DFT results

formula	system	method	mean bond length at H sites [Å]
Pca2₁ HfO₂ with 3.12% Sc on cation sites and 1.56% H on anion sites	σ = 0, single SQS configuration, Hf₃₁ScO₆₃H	r2SCAN+rVV10	2.174